First-principles data

At the rev-vdW-DF2 level, an ordered monolayer of the phosphonic acid C4H11O3P (R-PO(OH)2 → RPO3* + H2, R = butyl) on pristine (110) facet of Ta (Γ = 4.35 molecules nm⁻², 1/cell) shows a number of gauche defects in the chains of 0 per cell, an average number of bonds between adsorbate and surface, N$_{b}$ of 3 per molecule and a mean molecule–substrate oxygen–tantalum bond distance of 2.06 angstrom.